Computed values

Ca₆SnO₈ in #225, S_{O} center (6-fold site), 1 of 16 replaced | evGW0@PBEsol | calculated max. energy gap near EF: 4.804 eV | calculated occupied-unoccupied gap: 4.804 eV
B₄P₂AsSb in #8 | BEEF-vdW | directional harmonic mean hole mass ⟨1/mh*⟩⁻¹: 0.277 m_0
Si2Ge3C3 in Cm | PET-OMAD-S+D3(BJ) (machine-learned potential) | B0: 153 GPa
HfTi₂NbN₄ in #99, C_{N} center (next to 1 Hf, 4 Nb and 1 Ti), 1 of 16 replaced | PET-OMAD-S (machine-learned potential) | substitutional energy: 0.95 eV
YPd₅Al in #123, Ni_{Pd} center (12-fold site), 1 of 20 replaced | optPBE-vdW | average DOS within approximately ±0.4 eV of the Fermi level: 0.518 states/eV per atom
Zn₂Cu₂Sn₃SiP₈ in #5 | PET-MAD-S 1.6 (machine-learned potential) | transverse acoustic velocity vT in polycrystalline form: 2.772 km/s | ΘD (elastic): 334.3 K
Zr₄Sb₂AsP in #164 | PET-MAD-S 1.6 (machine-learned potential) (remark: without LO-TO splitting) | highest Γ-point phonon frequency: 374 cm-1
Hf₃Ti₂S₄Se₆, vanadium atom occupying a titanium lattice site (next to 1 S and 5 Se) in a sheet, 1 of 4 replaced | GGA-PBEsol (remark: doubtful: the moment doesn't fit the electron count, so bands are partly filled on this k-mesh) | total magnetic moment per cell: 1.667 μ_B | largest on-site spin moment: 1.239 μ_B